Computed values

At the PW91 level, rhombohedral BaTiO₃ (space group R3m) (uniaxially strained by +1.5% along [0001]) shows an electron effective mass of 1.10 m₀. In the lab, unstrained BaTiO3 (P4mm) shows an electron mass of 6.5 m_e.

At the GGA-PBE level, LiNaTa₂O₆ (space group R3) shows an electron effective mass of 0.91 m₀.